{"compound": "wurtzite AlN co-doped with Mg (16.7% of cation sites) and Ge (16.7% of cation sites)", "system": "cell and ions relaxed to zero stress, single Al₃₂Mg₈Ge₈N₄₈ SQS cell", "method": "HSE06", "remark": "the same calculation in r2SCAN+rVV10 missed its lab check", "piezoelectric coupling coefficient k_t^2 [%]": 6.0}
{"compound": "2-cation-layer rutile (P42/mnm) TiO₂(101) slab in vacuum", "system": "clean slab", "method": "r2SCAN on r2SCAN+rVV10 geometries", "remark": "not checked against measurements", "E_surf (mean of both faces) [J/m2]": 1.10, "size of the vacuum-level shift from one face to the other [eV]": 0.00}
{"compound": "peroxide center from intrinsic hole trapping (q = +2) in amorphous indium-gallium-zinc oxide with a metal atom ratio of 1:1:4", "system": "residing within a few Å of oxygen at the upper edge of the valence band, initially 1.90, 2.00, 2.04 and 2.05 Å from its bonded zinc atoms", "method": "r2SCAN", "remark": "a learned potential made the glass; not checked against measurements, and a related check on crystals missed; one site in one model; includes a lasting rearrangement of the glass; the holes would rather be in the valence band", "charge-state transition level (0/2+) under the CBM [eV]": 1.42, "charge-state transition level (0/2+) referenced to the VBM [eV]": -0.21}
{"compound": "amorphous InGaZnO₄ quenched at 3 K/ps", "system": "96 O atoms, melt-quench model no. 5, without defects", "method": "r2SCAN", "remark": "such values missed their lab check; a learned potential made the glass", "mean absolute ¹⁷O quadrupolar coupling constant C_Q over all sites [MHz]": 3.75, "mean abs(C_Q) of ¹⁷O (50 sites, O–metal CN = 3) [MHz]": 4.55, "mean abs(C_Q) of ¹⁷O (45 sites, O–metal CN = 4) [MHz]": 2.90}
{"compound": "Cr3Si-type Mo₃Os", "system": "crystal structure from r2SCAN", "method": "r2SCAN + spin-orbit coupling + Boltzmann transport with a constant mean free path", "remark": "not checked against measurements", "orbital magnetoresistance with the field perpendicular to the current (three-axis average, field × mean free path = 100 T nm) [%]": 3.2, "orbital magnetoresistance with the field perpendicular to the current (three-axis average, field × mean free path = 1000 T nm) [%]": 78, "longitudinal orbital MR (three-axis average, field × mean free path = 100 T nm) [%]": 0.94, "longitudinal orbital MR (three-axis average, field × mean free path = 1000 T nm) [%]": 16}
{"compound": "free pair of neutral iron and tantalum atoms", "system": "lowest state found, head-on (180° c.m. scattering), c.m. energies", "method": "scalar-relativistic r2SCAN", "remark": "not checked against measurements; lacks spin-orbit coupling, which matters here", "apsis of the collision at 1 eV [Å]": 1.555, "apsis of the collision at 3 eV [Å]": 1.501, "apsis of the collision at 10 eV [Å]": 1.388, "apsis of the collision at 30 eV [Å]": 1.236, "apsis of the collision at 100 eV [Å]": 1.032}
{"compound": "HfO₂ with the monoclinic P21/c structure, Be acceptors on 6.25% of the cation sublattice, O-site vacancies (3.12%) providing charge compensation", "system": "cell and ions relaxed to zero stress, single Hf₃₀Be₂O₆₂ SQS cell", "method": "r2SCAN", "mean static relative permittivity at constant strain": 16.3, "lowest principal low-frequency permittivity at constant strain, electronic plus ionic": 14.0, "middle principal static relative permittivity at fixed strain": 16.8, "maximum principal value of the clamped static dielectric tensor (constant strain)": 18.1}
{"compound": "gaseous NbOCl", "system": "name: chlorooxoniobium", "method": "binary-encounter-Bethe (BEB) theory on Hartree-Fock orbitals with an ωB97M-V threshold", "remark": "not checked against measurements; Hartree-Fock's electronic state may differ from DFT's", "total electron ionization (EI) cross-section maximum [Å²]": 9.21, "peak position of the electron-impact ionization cross section [eV]": 74}
{"compound": "SiH₃(a) → SiH₂(a) + H(a) on Ti₅Si₃(0001)-Si/Ti", "method": "harmonic transition-state theory on rev-vdW-DF2", "remark": "this method missed its lab check on barriers; the program warned about an electronic state", "decadic logarithm of the forward rate coefficient in s⁻¹ at 200 °C": 7.5, "decadic logarithm of the forward rate coefficient in s⁻¹ at 300 °C": 8.4, "decadic logarithm of the forward rate coefficient in s⁻¹ at 400 °C": 9.1, "log10 k_b (s⁻¹ per site, unit coverages) at 300 °C": 2.7}
{"compound": "the gas-phase dissociation YEtCl2 → YEtCl + Cl", "method": "r2SCAN-D4//ωB97X-D3(BJ)", "remark": "not checked against measurements", "bond dissociation energy D_0 [eV]": 5.53}
{"compound": "Si(100)-(2×1), with one H on each dimer atom", "system": "reaction Si-H* + SiH3(NSi2H6) → Si-NSi2H6* + SiH4, 1.18 nm² cell, gas at 10 Pa", "method": "transition-state theory on rev-vdW-DF2//r2SCAN+rVV10", "remark": "this method missed its lab check on sticking probabilities; the saddle covers only part of the step; with estimated vibrations", "log10 of the net turnover frequency in s⁻¹ at 150 °C, neglecting competing reactions": -16.4, "log10 of the net turnover frequency in s⁻¹ at 250 °C, neglecting competing reactions": -13.7, "log10 of the net turnover frequency in s⁻¹ at 350 °C, neglecting competing reactions": -11.8, "log10 of the net turnover frequency in s⁻¹ at 450 °C, neglecting competing reactions": -10.4}
{"compound": "wurtzite GaN co-doped with Mg (25% of cation sites) and Ti (25% of cation sites)", "system": "zero stress, single Ga₂₄Mg₁₂Ti₁₂N₄₈ SQS, lowest-energy unconstrained switching path found, 48 f.u. reversed", "method": "LDA", "remark": "not checked against measurements", "barrier height for polarization switching [meV per formula unit]": 83.2}
{"compound": "cubic InP", "space_group": "F4̄3m, #216", "system": "arsenic substituting for indium, energetically preferred configuration in each charge state", "method": "r2SCAN", "charge-state transition level (+/2+) referenced to the VBM [eV]": 0.31, "pressure coefficient of ε(+2/+1) − E_V [meV/GPa]": 11, "d[E_C − ε(+2/+1)]/dP [meV/GPa]": 74}
{"compound": "second transition state in the aqueous cleavage of the Si-N bond of Si(NHSiH3)3-NH2 (a cluster model of silicon nitride) by HO2⁻ (keeping its O-O bond)", "system": "3 further explicit waters, etchant at 1 mol/L, associative path; at this point: H transfer", "method": "B3LYP-D4/C-PCM", "internuclear distance of the scissile Si–N bond to the leaving group [Å]": 1.833, "imag. freq. (abs. value) [1/cm]": 779}
{"compound": "clean (0001) facet of Ru", "system": "(3-aminopropyl)triethoxysilane adsorbed, surface cell area 1.01 nm²", "method": "r2SCAN+rVV10", "remark": "crowded by its periodic images", "nearest-neighbor distance from the molecule's N to surface Ru [Å]": 2.25, "nearest-neighbor distance from the molecule's O to surface Ru [Å]": 2.33, "net Bader charge on the adsorbed molecule [e]": -0.05}
{"compound": "gas-phase ion-pair process e⁻ + C₂H₅ → CH₃⁺ + CH₂⁻ + e⁻", "system": "parent molecule: ethyl radical", "method": "CCSD(T)//ωB97X-D3(BJ)", "remark": "not checked against measurements", "thermochemical threshold at 0 K [eV]": 13.37}